crystal; space group; theory; result
AuInGeSe3; Cmcm, no. 63; r2SCAN meta-GGA; "nearest neighbours (Au–Se) 2.46 Å; nearest neighbours (Ge–Se) 2.64 Å; nearest neighbours (In–Se) 2.74 Å"
silver tin chloride AgSnCl6; C2/m, no. 12; r²SCAN+rVV10; "nearest neighbours (Sn–Cl) 2.38 Å; nearest neighbours (Ag–Cl) 2.47 Å"